Simulation summary

Task: estimate the vdW-DF3-opt2 result for ordered NbZr0.5Ti0.5N2 (P3m1).
Answer: volume 10.6 Å³/atom

Q: What does PET-MAD-S 1.6 (machine-learned potential) give for ordered NaMg0.5Hg0.5F3 (R3) (+0.5% uniaxial strain along [1-100])?
A: The volume is 13.3 Å³/atom.